Simulation summary

Ba7Fe7F34 in C2/m; HSE; theoretical least direct gap 1.69 eV
Y2GeSi in Pmc21; r²SCAN; field gradient Vzz (Ge) -8.54 ×10²¹ V/m²; field gradient's asymmetry (Ge) 0.32; quadrupole coupling size (Ge) 40.5 MHz; highest NQR line (Ge) 6.69 MHz; field gradient Vzz (Si) -3.47 ×10²¹ V/m²; field gradient's asymmetry (Si) 0.37
Tl2Cu2Zr3S8 in C2/m; r²SCAN; energy above hull 0.0 meV/atom; cohesive energy 4.82 eV/atom; density 5.21 g/cm³; formation energy with spin-orbit coupling -1.289 eV/atom
GaRhTaO6 in P42nm; r²SCAN; largest spin moment within a sphere 0.47 μB; best other order less best altermagnet -6.6 meV per magnetic atom
La4GaBiO in Cmcm; r2SCAN+rVV10; field gradient Vzz (Ga) -2.06 ×10²¹ V/m²; field gradient's asymmetry (Ga) 0.77; quadrupole coupling size (Ga) 8.52 MHz; highest NQR line (Ga) 4.66 MHz; field gradient Vzz (Bi) 13.0 ×10²¹ V/m²; field gradient's asymmetry (Bi) 0.36
MgHf2Ga2 in P4/mbm; r²SCAN; interband ε2 (3 eV) 14; interband ε2 (5 eV) 9.8
KTlTaBr6 in P-31c; r2SCAN+rVV10; volume 35.1 Å³/atom
Sr2AlSbSe5 in Cmc21; r2SCAN+rVV10; gap slope with pressure -24.3 meV/GPa; theoretical gap slope with log volume 1.08 eV; theoretical least direct gap slope with log volume 0.06 eV; hydrostatic bulk modulus 44.3 GPa
UOs3B2 in P6/mmm; r²SCAN; electrons per atom (filled shells, B 2p) 2.5; band centre from the Fermi level (filled shells, B 2p) -4.68 eV
Ni6Cu5Si in Cmmm; r²SCAN; absorption of a small sphere in water (400 to 700 nm) 21 μm²/μm³; absorption of a small sphere in water (700 to 1350 nm) 4.1 μm²/μm³
FePd4Zn in P4/mmm; r²SCAN; magnetic moment 0.00 μB/atom
SrNb4O6 in P4/mmm; r²SCAN; electrons per atom (filled shells, Nb 4d) 3.4; band centre from the Fermi level (filled shells, Nb 4d) -3.95 eV; electrons per atom (filled shells, O 2p) 4.9; band centre from the Fermi level (filled shells, O 2p) -6.25 eV
TaCo2Pd in P4/mmm; r²SCAN; sizes of spin moments (with spin-orbit coupling, Ta) 0.29 μB; sizes of spin moments (with spin-orbit coupling, Co) 0.78 μB; net spin moment (with spin-orbit coupling) 0.91 μB per formula unit
C8H12CaN2O8 in P21/c; r2SCAN+rVV10; elastic constant (C44) 19.6 GPa; elastic constant (C55) 16.3 GPa; elastic constant (C66) 20.9 GPa; elastic constant (C15) 0.3 GPa; elastic constant (C25) 2.6 GPa; elastic constant (C35) 6.6 GPa
La8Bi5Sb in I-4; r2SCAN+rVV10; sizes of spin moments (with spin-orbit coupling, La) 0.25 μB; net spin moment (with spin-orbit coupling) 4.74 μB per formula unit
AgCrIrO6 in P-31c; r²SCAN; resistivity times mean free path along worst axis 47.3 ×10⁻¹⁶ Ω m²